Relaxed structures from a DFT study of Sc on Ir's site at the 1/2⟨110⟩ 60° dislocation in Ir (Fm-3m)

They can include metastable forms and reference structures, such as a clean host or a free molecule. Learned potentials proposed many of the starting structures, and made any amorphous part.

The defect in the dipole's cell (Ir629Sc), relaxed in PBEsol with the first 426 atoms held:
630
Lattice="41.2196 0 -0.6772 1.2199 26.5685 0.7014 0 0 8.1259" pbc="T T T"
Ir 24.336 1.26 -0.314
Ir 26.027 3.374 -0.24
Ir 32.51 5.323 -0.163
Ir 27.737 5.492 -0.171
Ir 22.82 5.698 -0.175
Ir 37.247 5.254 -0.142
Ir 34.148 7.5 -0.118
Ir 38.822 7.468 -0.115
Ir 29.502 7.641 -0.119
Ir 24.94 7.872 -0.109
Ir 20.484 8.04 -0.073
Ir 35.735 9.694 -0.085
Ir 40.367 9.702 -0.11
Ir 31.114 9.81 -0.072
Ir 26.536 10.019 -0.053
Ir 16.011 7.983 0.024
Ir 21.998 10.23 -0.01
Ir 28.119 12.183 -0.007
Ir 23.564 12.403 0.025
Ir 17.475 10.246 0.074
Ir 19.005 12.484 0.07
Ir 25.146 14.57 0.064
Ir 15.953 14.682 0.139
Ir 20.551 14.695 0.09
Ir 26.728 16.74 0.107
Ir 22.118 16.889 0.12
Ir 12.946 10.178 0.213
Ir 14.444 12.432 0.158
Ir 11.351 14.57 0.23
Ir 23.715 19.074 0.159
Ir 25.382 21.24 0.206
Ir 11.497 7.925 0.259
Ir 9.859 12.287 0.304
Ir 27.056 23.379 0.269
Ir 23.893 25.694 0.313
Ir 8.376 9.992 0.387
Ir 5.27 12.09 0.448
Ir 6.76 14.384 0.36
Ir 2.274 7.549 0.544
Ir 6.922 7.704 0.468
Ir 3.773 9.811 0.503
Ir 3.997 3.19 0.607
Ir 0.762 5.301 0.563
Ir 5.506 5.436 0.586
Ir 7.292 1.122 0.678
Ir 8.803 3.365 0.669
Ir 10.305 5.602 0.677
Ir 12.145 1.304 0.775
Ir 17.028 1.386 0.948
Ir 13.699 3.519 0.879
Ir 21.9 1.357 1.022
Ir 18.641 3.585 1.041
Ir 26.766 1.15 1.052
Ir 28.447 3.265 1.122
Ir 23.597 3.489 1.104
Ir 15.245 5.711 1.092
Ir 34.88 5.274 1.2
Ir 39.614 5.263 1.228
Ir 30.131 5.398 1.186
Ir 25.317 5.599 1.183
Ir 20.22 5.746 1.175
Ir 36.484 7.469 1.239
Ir 41.159 7.496 1.235
Ir 31.819 7.558 1.235
Ir 27.206 7.746 1.238
Ir 18.258 8.008 1.315
Ir 22.705 7.995 1.259
Ir 33.421 9.737 1.276
Ir 38.051 9.682 1.26
Ir 28.818 9.905 1.289
Ir 24.265 10.141 1.319
Ir 30.401 12.073 1.334
Ir 19.733 10.259 1.379
Ir 25.842 12.299 1.363
Ir 21.284 12.469 1.398
Ir 27.432 14.466 1.405
Ir 22.851 14.649 1.43
Ir 6.988 25.452 1.382
Ir 13.752 7.978 1.495
Ir 15.216 10.219 1.49
Ir 16.726 12.467 1.462
Ir 13.652 14.636 1.533
Ir 18.251 14.704 1.465
Ir 24.428 16.827 1.468
Ir 15.171 16.891 1.512
Ir 19.802 16.921 1.481
Ir 12.038 19.034 1.535
Ir 26.037 19 1.513
Ir 16.707 19.131 1.51
Ir 21.382 19.122 1.511
Ir 8.789 21.141 1.481
Ir 13.537 21.285 1.504
Ir 18.272 21.353 1.531
Ir 10.291 23.387 1.456
Ir 15.081 23.522 1.514
Ir 11.82 25.629 1.454
Ir 12.154 12.372 1.579
Ir 9.054 14.484 1.645
Ir 10.546 16.768 1.584
Ir 7.398 18.868 1.626
Ir 23.007 21.306 1.554
Ir 24.653 23.467 1.613
Ir 19.867 23.557 1.579
Ir 16.652 25.742 1.564
Ir 21.483 25.749 1.647
Ir 9.222 7.81 1.74
Ir 10.664 10.097 1.656
Ir 7.565 12.187 1.735
Ir 26.309 25.604 1.682
Ir 6.079 9.893 1.807
Ir 1.602 3.119 1.934
Ir 3.131 5.362 1.928
Ir 4.603 7.618 1.871
Ir 1.461 9.747 1.895
Ir 2.972 12.011 1.86
Ir 4.875 1.031 1.997
Ir 6.399 3.274 1.99
Ir 7.892 5.521 1.958
Ir 9.719 1.218 2.072
Ir 11.224 3.461 2.081
Ir 14.583 1.353 2.225
Ir 19.468 1.397 2.347
Ir 16.165 3.555 2.34
Ir 12.782 5.647 2.277
Ir 24.336 1.26 2.395
Ir 21.138 3.581 2.435
Ir 26.027 3.374 2.469
Ir 32.51 5.323 2.546
Ir 27.737 5.492 2.538
Ir 17.706 5.741 2.507
Ir 22.82 5.698 2.534
Ir 37.247 5.254 2.567
Ir 34.148 7.5 2.59
Ir 38.822 7.468 2.594
Ir 29.502 7.641 2.589
Ir 24.94 7.872 2.6
Ir 20.484 8.04 2.636
Ir 35.735 9.694 2.624
Ir 40.367 9.702 2.598
Ir 31.114 9.81 2.636
Ir 16.011 7.983 2.732
Ir 26.536 10.019 2.656
Ir 21.998 10.23 2.698
Ir 28.119 12.183 2.702
Ir 23.564 12.403 2.733
Ir 17.475 10.246 2.783
Ir 19.005 12.484 2.778
Ir 25.146 14.57 2.772
Ir 15.953 14.682 2.848
Ir 20.551 14.695 2.799
Ir 26.728 16.74 2.816
Ir 17.486 16.921 2.847
Ir 22.118 16.889 2.828
Ir 11.166 21.22 2.848
Ir 7.888 23.301 2.78
Ir 12.688 23.464 2.837
Ir 9.407 25.544 2.772
Ir 12.946 10.178 2.922
Ir 14.444 12.432 2.867
Ir 11.351 14.57 2.938
Ir 12.857 16.839 2.896
Ir 9.711 18.96 2.923
Ir 14.371 19.093 2.871
Ir 19.045 19.142 2.863
Ir 23.715 19.074 2.867
Ir 25.382 21.24 2.915
Ir 15.905 21.333 2.87
Ir 20.639 21.343 2.898
Ir 17.475 23.554 2.904
Ir 14.233 25.7 2.857
Ir 11.497 7.925 2.968
Ir 9.859 12.287 3.013
Ir 8.244 16.68 2.993
Ir 27.056 23.379 2.977
Ir 22.258 23.529 2.953
Ir 23.893 25.694 3.022
Ir 19.07 25.762 2.969
Ir 8.376 9.992 3.096
Ir 6.76 14.384 3.069
Ir 6.922 7.704 3.177
Ir 3.773 9.811 3.212
Ir 5.27 12.09 3.156
Ir 3.997 3.19 3.316
Ir 0.762 5.301 3.272
Ir 5.506 5.436 3.295
Ir 2.274 7.549 3.253
Ir 7.292 1.122 3.386
Ir 8.803 3.365 3.377
Ir 10.305 5.602 3.386
Ir 12.145 1.304 3.484
Ir 13.699 3.519 3.587
Ir 17.028 1.386 3.657
Ir 21.9 1.357 3.731
Ir 18.641 3.585 3.749
Ir 26.766 1.15 3.761
Ir 28.447 3.265 3.831
Ir 23.597 3.489 3.813
Ir 15.245 5.711 3.801
Ir 34.88 5.274 3.908
Ir 39.614 5.263 3.937
Ir 30.131 5.398 3.894
Ir 25.317 5.599 3.892
Ir 20.22 5.746 3.883
Ir 36.484 7.469 3.947
Ir 41.159 7.496 3.944
Ir 31.819 7.558 3.943
Ir 27.206 7.746 3.947
Ir 18.258 8.008 4.023
Ir 22.705 7.995 3.968
Ir 33.421 9.737 3.985
Ir 38.051 9.682 3.968
Ir 28.818 9.905 3.998
Ir 24.265 10.141 4.028
Ir 30.401 12.073 4.043
Ir 19.733 10.259 4.088
Ir 25.842 12.299 4.071
Ir 21.284 12.469 4.106
Ir 27.432 14.466 4.114
Ir 22.851 14.649 4.139
Ir 6.988 25.452 4.091
Ir 13.752 7.978 4.203
Ir 15.216 10.219 4.199
Ir 16.726 12.467 4.17
Ir 13.652 14.636 4.241
Ir 18.251 14.704 4.174
Ir 24.428 16.827 4.177
Ir 15.171 16.891 4.221
Ir 19.802 16.921 4.19
Ir 12.038 19.034 4.244
Ir 26.037 19 4.222
Ir 16.707 19.132 4.218
Ir 21.382 19.122 4.219
Ir 8.789 21.141 4.19
Ir 13.537 21.285 4.213
Ir 18.272 21.353 4.239
Ir 10.291 23.387 4.164
Ir 15.081 23.522 4.222
Ir 11.82 25.629 4.163
Ir 12.154 12.372 4.288
Ir 10.546 16.768 4.292
Ir 7.398 18.868 4.335
Ir 23.007 21.306 4.263
Ir 24.653 23.467 4.322
Ir 19.867 23.557 4.287
Ir 16.652 25.742 4.273
Ir 9.222 7.81 4.449
Ir 10.664 10.097 4.365
Ir 7.565 12.187 4.444
Ir 9.054 14.484 4.353
Ir 26.309 25.604 4.39
Ir 21.483 25.749 4.355
Ir 6.079 9.893 4.516
Ir 1.602 3.119 4.642
Ir 3.131 5.362 4.637
Ir 4.603 7.618 4.579
Ir 1.461 9.747 4.604
Ir 2.972 12.011 4.569
Ir 4.875 1.031 4.705
Ir 6.399 3.274 4.699
Ir 7.892 5.521 4.667
Ir 9.719 1.218 4.78
Ir 11.224 3.461 4.79
Ir 14.583 1.353 4.933
Ir 16.165 3.555 5.048
Ir 12.782 5.647 4.985
Ir 24.336 1.26 5.103
Ir 19.468 1.397 5.056
Ir 21.138 3.581 5.144
Ir 26.027 3.374 5.178
Ir 27.737 5.492 5.246
Ir 17.706 5.741 5.216
Ir 22.82 5.698 5.243
Ir 32.51 5.323 5.254
Ir 37.247 5.254 5.275
Ir 34.148 7.5 5.299
Ir 38.822 7.468 5.302
Ir 29.502 7.641 5.298
Ir 24.94 7.872 5.308
Ir 20.484 8.04 5.344
Ir 35.735 9.694 5.333
Ir 40.367 9.702 5.307
Ir 31.114 9.81 5.345
Ir 16.011 7.983 5.441
Ir 26.536 10.019 5.365
Ir 21.998 10.23 5.407
Ir 28.119 12.183 5.411
Ir 23.564 12.403 5.442
Ir 17.475 10.246 5.492
Ir 19.005 12.484 5.487
Ir 25.146 14.57 5.481
Ir 20.551 14.695 5.508
Ir 26.728 16.74 5.525
Ir 22.118 16.889 5.537
Ir 7.888 23.301 5.489
Ir 12.688 23.464 5.546
Ir 9.407 25.544 5.481
Ir 12.946 10.178 5.63
Ir 14.444 12.432 5.576
Ir 11.351 14.57 5.647
Ir 15.953 14.682 5.556
Ir 12.857 16.839 5.605
Ir 17.486 16.921 5.556
Ir 9.711 18.96 5.631
Ir 14.371 19.093 5.58
Ir 19.045 19.142 5.572
Ir 23.715 19.074 5.576
Ir 11.166 21.22 5.557
Ir 25.382 21.24 5.623
Ir 15.905 21.333 5.579
Ir 20.639 21.343 5.607
Ir 17.475 23.554 5.613
Ir 14.233 25.7 5.565
Ir 11.497 7.925 5.676
Ir 9.859 12.287 5.722
Ir 8.244 16.68 5.702
Ir 27.056 23.379 5.686
Ir 22.258 23.529 5.662
Ir 23.893 25.694 5.73
Ir 19.07 25.762 5.678
Ir 8.376 9.992 5.804
Ir 6.76 14.384 5.778
Ir 6.922 7.704 5.885
Ir 3.773 9.811 5.921
Ir 5.27 12.09 5.865
Ir 3.997 3.19 6.024
Ir 0.762 5.301 5.981
Ir 5.506 5.436 6.003
Ir 2.274 7.549 5.961
Ir 7.292 1.122 6.095
Ir 8.803 3.365 6.086
Ir 10.305 5.602 6.094
Ir 12.145 1.304 6.192
Ir 13.699 3.519 6.296
Ir 17.028 1.386 6.366
Ir 21.9 1.357 6.439
Ir 26.766 1.15 6.47
Ir 28.447 3.265 6.539
Ir 23.597 3.489 6.521
Ir 18.641 3.585 6.458
Ir 15.245 5.711 6.509
Ir 34.88 5.274 6.617
Ir 39.614 5.263 6.645
Ir 30.131 5.398 6.603
Ir 25.317 5.599 6.6
Ir 20.22 5.746 6.592
Ir 36.484 7.469 6.656
Ir 41.159 7.496 6.652
Ir 31.819 7.558 6.652
Ir 27.206 7.746 6.655
Ir 18.258 8.008 6.732
Ir 22.705 7.995 6.677
Ir 33.421 9.737 6.694
Ir 38.051 9.682 6.677
Ir 28.818 9.905 6.707
Ir 24.265 10.141 6.737
Ir 19.733 10.259 6.796
Ir 30.401 12.073 6.752
Ir 25.842 12.299 6.78
Ir 21.284 12.469 6.815
Ir 27.432 14.466 6.823
Ir 22.851 14.649 6.848
Ir 6.988 25.452 6.799
Ir 13.752 7.978 6.912
Ir 15.216 10.219 6.908
Ir 16.726 12.467 6.879
Ir 18.251 14.704 6.882
Ir 24.428 16.827 6.886
Ir 15.171 16.891 6.929
Ir 19.802 16.921 6.899
Ir 26.037 19 6.931
Ir 16.707 19.132 6.927
Ir 21.382 19.122 6.928
Ir 8.789 21.141 6.899
Ir 13.537 21.285 6.922
Ir 18.272 21.353 6.948
Ir 10.291 23.387 6.873
Ir 15.081 23.522 6.931
Ir 11.82 25.629 6.871
Ir 12.154 12.372 6.997
Ir 13.652 14.636 6.95
Ir 10.546 16.768 7.001
Ir 7.398 18.868 7.043
Ir 12.038 19.034 6.952
Ir 23.007 21.306 6.971
Ir 24.653 23.467 7.03
Ir 19.867 23.557 6.996
Ir 16.652 25.742 6.982
Ir 10.664 10.097 7.074
Ir 9.054 14.484 7.062
Ir 26.309 25.604 7.099
Ir 21.483 25.749 7.064
Ir 9.222 7.81 7.158
Ir 6.079 9.893 7.224
Ir 7.565 12.187 7.153
Ir 3.131 5.362 7.346
Ir 4.603 7.618 7.288
Ir 1.461 9.747 7.313
Ir 2.972 12.011 7.277
Ir 4.875 1.031 7.414
Ir 1.602 3.119 7.351
Ir 6.399 3.274 7.407
Ir 7.892 5.521 7.376
Ir 9.719 1.218 7.489
Ir 11.224 3.461 7.498
Ir 14.583 1.353 7.642
Ir 12.782 5.647 7.694
Ir 19.468 1.397 7.765
Ir 16.165 3.555 7.757
Ir 21.138 3.581 7.852
Ir 17.706 5.741 7.925
Ir 7.888 23.301 8.198
Ir 9.407 25.544 8.19
Ir 12.857 16.839 8.313
Ir 17.486 16.921 8.265
Ir 9.711 18.96 8.34
Ir 14.371 19.093 8.289
Ir 19.045 19.142 8.28
Ir 11.166 21.22 8.266
Ir 15.905 21.333 8.287
Ir 20.639 21.343 8.316
Ir 12.688 23.464 8.254
Ir 17.475 23.554 8.321
Ir 14.233 25.7 8.274
Ir 8.244 16.68 8.411
Ir 22.258 23.529 8.371
Ir 19.07 25.762 8.387
Ir 34.016 0.879 -0.263
Ir 29.187 1.046 -0.293
Ir 38.84 0.849 -0.188
Ir 35.644 3.056 -0.192
Ir 30.854 3.173 -0.223
Ir 40.428 3.067 -0.131
Ir 37.292 11.896 -0.064
Ir 38.83 14.117 -0.058
Ir 40.344 16.371 -0.07
Ir 41.809 18.619 -0.055
Ir 32.691 11.983 -0.032
Ir 34.265 14.153 0.002
Ir 29.711 14.355 0.037
Ir 35.826 16.332 0.027
Ir 31.296 16.519 0.082
Ir 37.324 18.513 0.12
Ir 32.888 18.667 0.138
Ir 28.347 18.903 0.157
Ir 35.099 20.872 0.226
Ir 30.156 21.053 0.207
Ir 40.265 20.879 0.281
Ir 36.786 23.005 0.34
Ir 31.887 23.171 0.281
Ir 28.727 25.501 0.338
Ir 3.668 16.475 0.443
Ir 38.448 25.201 0.425
Ir 33.586 25.289 0.367
Ir 2.174 14.21 0.516
Ir 41.776 23.066 0.476
Ir 2.463 0.951 0.604
Ir 0.672 11.95 0.553
Ir 36.43 0.843 1.119
Ir 31.601 0.952 1.073
Ir 33.252 3.097 1.146
Ir 38.034 3.047 1.188
Ir 34.99 11.922 1.309
Ir 39.593 11.906 1.266
Ir 36.547 14.109 1.334
Ir 41.108 14.155 1.255
Ir 38.099 16.304 1.342
Ir 3.979 20.989 1.336
Ir 2.13 25.279 1.275
Ir 31.988 14.243 1.374
Ir 33.563 16.408 1.414
Ir 39.55 18.627 1.39
Ir 5.483 23.212 1.389
Ir 29.018 16.635 1.451
Ir 35.106 18.568 1.475
Ir 30.632 18.792 1.503
Ir 37.758 20.834 1.559
Ir 32.554 20.945 1.578
Ir 27.758 21.152 1.565
Ir 29.459 23.28 1.63
Ir 5.951 16.578 1.711
Ir 39.283 23.016 1.717
Ir 34.32 23.054 1.66
Ir 31.15 25.395 1.701
Ir 4.468 14.286 1.793
Ir 2.846 18.653 1.848
Ir 36.007 25.235 1.758
Ir 0.044 0.884 1.907
Ir 1.39 16.41 1.886
Ir 40.899 25.228 1.85
Ir 34.02 0.867 2.448
Ir 29.185 1.046 2.416
Ir 1.518 20.938 2.447
Ir 38.843 0.848 2.52
Ir 35.642 3.057 2.516
Ir 30.852 3.172 2.485
Ir 40.427 3.068 2.578
Ir 37.293 11.896 2.645
Ir 40.35 16.38 2.634
Ir 41.813 18.624 2.65
Ir 32.692 11.984 2.677
Ir 38.83 14.123 2.656
Ir 34.265 14.156 2.711
Ir 29.712 14.355 2.746
Ir 35.83 16.34 2.737
Ir 3.049 23.125 2.664
Ir 4.56 25.359 2.693
Ir 31.295 16.518 2.791
Ir 37.325 18.562 2.797
Ir 32.879 18.662 2.848
Ir 6.395 21.055 2.807
Ir 28.347 18.903 2.865
Ir 35.194 20.871 2.928
Ir 30.155 21.055 2.919
Ir 40.238 20.881 2.971
Ir 36.817 22.995 3.044
Ir 31.882 23.175 2.991
Ir 28.727 25.501 3.047
Ir 5.11 18.754 3.079
Ir 38.455 25.202 3.134
Ir 33.574 25.295 3.071
Ir 2.175 14.209 3.224
Ir 3.668 16.474 3.152
Ir 41.782 23.064 3.185
Ir 2.461 0.95 3.312
Ir 0.673 11.951 3.261
Ir 36.431 0.843 3.831
Ir 31.601 0.951 3.785
Ir 38.034 3.047 3.897
Ir 33.252 3.098 3.85
Ir 34.991 11.922 4.017
Ir 39.592 11.907 3.972
Ir 36.547 14.112 4.043
Ir 41.108 14.156 3.963
Ir 38.098 16.322 4.037
Ir 3.962 20.99 4.038
Ir 2.129 25.278 3.983
Ir 31.988 14.243 4.084
Ir 33.563 16.407 4.124
Ir 39.55 18.634 4.117
Ir 5.485 23.211 4.097
Ir 29.018 16.635 4.161
Ir 35.105 18.571 4.185
Ir 30.632 18.794 4.217
Ir 37.762 20.832 4.296
Ir 32.556 20.945 4.26
Ir 27.76 21.151 4.272
Ir 29.46 23.28 4.339
Ir 5.952 16.577 4.419
Ir 34.319 23.062 4.353
Ir 36.002 25.239 4.441
Ir 31.151 25.394 4.411
Ir 4.468 14.286 4.502
Ir 39.284 23.017 4.46
Ir 0.043 0.884 4.612
Ir 1.391 16.409 4.593
Ir 2.848 18.649 4.556
Ir 40.896 25.231 4.559
Ir 29.186 1.046 5.125
Ir 1.528 20.937 5.149
Ir 38.839 0.847 5.228
Ir 34.016 0.879 5.159
Ir 35.644 3.056 5.224
Ir 30.853 3.173 5.194
Ir 40.428 3.067 5.287
Ir 40.346 16.373 5.341
Ir 37.292 11.897 5.354
Ir 32.691 11.983 5.384
Ir 38.829 14.119 5.364
Ir 34.264 14.153 5.421
Ir 35.827 16.337 5.447
Ir 41.813 18.621 5.355
Ir 3.054 23.126 5.377
Ir 4.562 25.36 5.402
Ir 29.712 14.355 5.454
Ir 31.297 16.521 5.499
Ir 37.327 18.513 5.467
Ir 6.394 21.055 5.513
Ir 32.89 18.672 5.56
Ir 28.346 18.903 5.574
Ir 35.072 20.875 5.626
Ir 30.155 21.054 5.631
Ir 40.265 20.875 5.666
Ir 36.78 23.016 5.749
Ir 31.883 23.17 5.702
Ir 5.108 18.753 5.789
Ir 38.446 25.197 5.843
Ir 33.583 25.29 5.779
Ir 28.727 25.501 5.755
Ir 2.174 14.21 5.933
Ir 3.667 16.475 5.862
Ir 41.774 23.069 5.888
Ir 2.463 0.951 6.021
Ir 0.672 11.95 5.97
Ir 36.426 0.839 6.538
Ir 31.605 0.947 6.492
Ir 38.034 3.046 6.605
Ir 33.252 3.099 6.561
Ir 34.991 11.924 6.726
Ir 39.592 11.907 6.682
Ir 41.108 14.155 6.672
Ir 2.135 25.279 6.688
Ir 36.548 14.117 6.75
Ir 31.988 14.245 6.792
Ir 38.094 16.347 6.757
Ir 33.565 16.411 6.831
Ir 39.564 18.634 6.814
Ir 3.97 20.987 6.752
Ir 5.479 23.21 6.806
Ir 29.02 16.636 6.869
Ir 35.135 18.583 6.894
Ir 30.633 18.792 6.923
Sc 37.692 20.802 6.984
Ir 32.619 20.958 6.985
Ir 27.764 21.151 6.982
Ir 29.463 23.279 7.048
Ir 5.952 16.577 7.128
Ir 34.346 23.063 7.07
Ir 31.15 25.395 7.119
Ir 4.467 14.285 7.211
Ir 39.32 23.03 7.156
Ir 36.019 25.218 7.163
Ir 0.04 0.882 7.322
Ir 1.389 16.407 7.303
Ir 2.842 18.653 7.268
Ir 40.936 25.254 7.273
Ir 1.472 20.933 7.85
Ir 3.039 23.115 8.082
Ir 4.557 25.357 8.111
Ir 6.395 21.057 8.222
Ir 5.107 18.755 8.497
